{"formula": "LaY2ScP4", "sg": "P2/m", "xc": "DFT-r2SCAN", "lattice constant a [angstrom]": 6.980, "cell length b [angstrom]": 4.038, "c [angstrom]": 6.990}
{"formula": "Ga₆Y₂As₃N₅", "sg": "Amm2, no. 38", "xc": "PET-MAD-S 1.6 (machine-learned potential)", "cell volume per atom [A^3/atom]": 16.3}
{"formula": "Ta₂CSb₂", "sg": "R3̄m, no. 166", "xc": "optB88-vdW", "electronic DOS in a window of about ±0.2 eV centered on the Fermi energy [states/eV per atom]": 0.442}
{"formula": "Fe₂Sr₂LiN₃", "sg": "C2/c, no. 15", "case": "neutral iron-on-strontium antisite defect, cell size N_atoms = 32", "xc": "DFT-PBEsol", "average outward displacement of the defect's nearest neighbors [angstrom]": -0.105, "largest displacement of a host atom [angstrom]": 1.457}
{"formula": "Ga₄Au₆Sr", "sg": "P6̄m2, no. 187", "case": "indium substituting for gallium (9-fold site), 1/12 substitution", "xc": "DFT-r2SCAN", "lattice constant a [angstrom]": 7.469, "c [angstrom]": 4.368, "average of the 9 shortest interatomic distances from the doping site [angstrom]": 2.876, "change in average atomic volume [%]": 1.632}
{"formula": "Nb3W", "sg": "R-3m", "case": "neutral W vacancy, 32-atom cell, Nb-rich", "xc": "r2SCAN+SOC", "remark": "doubtful: it includes the strain energy of another functional's geometry", "energy of formation [eV]": 3.42}
{"formula": "BiGa2AlN4", "sg": "Ama2", "xc": "DFT-HSE06", "calculated electronic band gap [eV]": 0.91}
{"formula": "BaSc2S3", "sg": "P-3m1", "case": "(11-20) surface, 3.8 Å film", "xc": "DFT-PBEsol", "E_vac − E_F [eV]": 2.37}
{"formula": "Sc₇Y₃", "case": "film, in (100) orientation,, thickness ≈ 8 Å, indexed as {110} in the underlying cubic cell, Zr substituted for the outermost Sc", "xc": "DFT-HSE06", "calculated electronic band gap [eV]": 0.00}
{"formula": "HfAgGe2", "sg": "P4/nmm", "xc": "HISS", "calculated electronic band gap [eV]": 0.00}
{"formula": "Al₂GaIn₄As₇", "sg": "R3m, no. 160", "case": "neutral fluorine interstitial, cell size N_atoms = 42", "xc": "r2SCAN+D3(BJ)-ATM", "calculated HOMO-LUMO energy gap ΔE_HL [eV]": 0.000}
{"formula": "RuMoNb₆", "sg": "I4/mmm, no. 139", "case": "(100)-oriented surface, t_film = 9.1 Å", "xc": "DFT-HSE06", "E_vac − E_F [eV]": 4.41}